First-principles data

As-containing Si(001) at +4% strain in equilibrium with a reservoir of I at Δμ = −0.46 eV by LDA → surface free energy 0.598 J/m^2, clearing chemical potential -1.23 eV, averaged surface stress -0.0461 N/m, absolute chemical potential offset from the nearest phase boundary 0.72 eV
Ge-containing Si(001) at −1.5% strain in equilibrium with a reservoir of As at Δμ = −0.13 eV by DFT (r2SCAN) → surface free energy 0.513 J/m^2, clearing chemical potential -0.979 eV, averaged surface stress 1.83 N/m, absolute chemical potential offset from the nearest phase boundary 0.85 eV, segregation energy ΔE_seg -0.000114 eV